Computed values

| Compound | System | Method | Remark | Ligand uptake energy (negative = exothermic) [eV] |
|---|---|---|---|---|
| clean a-Al2O3 | reaction Al(OCH3)2* + CH3OH(g) → Al(OCH3)3* + H* (on O) at a top Al atom (originally bonded to 3 O), 1.11 nm² cell | RPBE//r2SCAN+rVV10 | not checked against measurements; one patch of a glass that a learned potential made | -0.72 |
| β-ZrF4(100) | reaction Zr(PMe3)* + PMe3(g) → Zr(PMe3)2* at a top Zr atom (originally bonded to 6 F), 1.54 nm² cell | RPBE//r2SCAN+rVV10 | not checked against measurements; a state may be metastable | 1.13 |
| fluorinated m-HfO2(-111), F areal density 18.3 × 10¹⁴ cm⁻² | reaction Hf(acac)* + F* + Sn(acac)2(g) → Hf(acac)2* + SnF(acac)(g) at a top Hf atom (originally bonded to already come out onto the surface, 6.3 Å from its site, and has 6 F), in a rebuilt form of the surface, 1.31 nm² cell | HSE06-D3(BJ)//r2SCAN+rVV10 | not checked against measurements; the surface has many rebuilt forms, and lower ones may exist; the surface is metastable, as it has a lower form | -1.05 |
| YF3 (010) surface | reaction Y* + F* + H(Me2amd)(g) → Y(Me2amd)* + HF(g) (Me2amd = N,N'-dimethylacetamidinate) at a top Y atom (originally bonded to 8 F), 1.66 nm² cell | rev-vdW-DF2//r2SCAN+rVV10 | not checked against measurements | 0.73 |
| LaCl3 (10-10) surface | reaction La* + Cl* + HI(g) → LaI* + HCl(g) at a top La atom (originally bonded to 8 Cl), 1.96 nm² cell | rev-vdW-DF2//r2SCAN+rVV10 | not checked against measurements | -0.02 |
| MgF2(110) | reaction MgCl* + F* + HCl(g) → MgCl2* + HF(g) at a top Mg atom (originally bonded to 5 F), 1.58 nm² cell | RPBE//r2SCAN+rVV10 | not checked against measurements; a state may be metastable | 0.51 |
| fivefold-coordinated site on the α-AlF3 (01-12) surface | reaction Al(NMe3)* + NMe3(g) → Al(NMe3)2* at a top Al atom (originally bonded to 5 F), 1.92 nm² cell | ωB97M-V//r2SCAN+rVV10 | not checked against measurements; a state may be metastable | 1.24 |
| amorphous HfO2 surface with an F coverage of 6.7 nm⁻² | reaction Hf(NMe2)* + F* + Ga(NMe2)3(g) → Hf(NMe2)2* + GaF(NMe2)2(g) at a top Hf atom (originally bonded to 5 F and 1 O), 1.19 nm² cell | HSE06-D3(BJ)//r2SCAN+rVV10 | not checked against measurements; one patch of a glass that a learned potential made; the surface is metastable, as it has a lower form | -0.11 |
| bare CuO(111) | reaction Cu(acac)* + Hacac(g) → Cu(acac)2* + H* (on O) at a top Cu atom (originally bonded to 3 O), 1.39 nm² cell | HSE06-D3(BJ)//r2SCAN+rVV10 | not checked against measurements; a state may be metastable; crowded by its periodic images; r2SCAN+rVV10 distorts this crystal's cell | -1.23 |
| amorphous AlOF | reaction Al(OCH3)2* + F* + CH3OH(g) → Al(OCH3)3* + HF(g) at a top Al atom (originally bonded to 4 F and 2 O), in a rebuilt form of the surface, 1.39 nm² cell | r2SCAN+rVV10 | not checked against measurements; one site of one small amorphous model | 0.34 |
| amorphous GaF3 model | reaction GaCl* + F* + HCl(g) → GaCl2* + HF(g) at a top Ga atom (originally bonded to 5 F), 1.39 nm² cell | r2SCAN+rVV10 | not checked against measurements; a state may be metastable; one site of one small amorphous model | -0.11 |
| fluorinated β-Ga2O3(010), with 11.6 F per nm² | reaction Ga(CH3)* + F* + CH4(g) → Ga(CH3)2* + HF(g) at a top Ga atom (originally bonded to 3 F and 2 O), 1.37 nm² cell | RPBE//r2SCAN+rVV10 | not checked against measurements; a state may be metastable; the surface is metastable, as it has a lower form | 1.10 |
| fluorinated wurtzite ZnO(10-10), with 11.9 F per nm² | reaction Zn* + NMe3(g) → Zn(NMe3)* at a top Zn atom (originally bonded to 4 F and 1 O), 1.34 nm² cell | HSE06-D3(BJ)//r2SCAN+rVV10 | not checked against measurements; a state may be metastable; the surface is metastable, as it has a lower form | -1.09 |
| adatom-bearing Ru(0001) | reaction Ru(hfac)* + Hhfac(g) → Ru(hfac)2* + 0.5 H2(g) at the added Ru atom (originally bonded to 3 Ru), 1.57 nm² cell | rev-vdW-DF2//r2SCAN+rVV10 | not checked against measurements; its electronic state is in doubt | -2.59 |
| MgCl2 (10-14) surface | reaction Mg(NMe2)* + Cl* + HNMe2(g) → Mg(NMe2)2* + HCl(g) at a top Mg atom (originally bonded to 5 Cl), 1.56 nm² cell | HSE06-D3(BJ)//r2SCAN+rVV10 | not checked against measurements | 1.31 |
| CuCl2 (001) surface | reaction Cu(HCOO)* + Cl* + HCOOH(g) → Cu(HCOO)2* + HCl(g) at a top Cu atom (originally bonded to 4 Cl), 1.67 nm² cell | RPBE//r2SCAN+rVV10 | not checked against measurements; a lower magnetic state may exist; a state may be metastable; its electronic state is in doubt | 0.93 |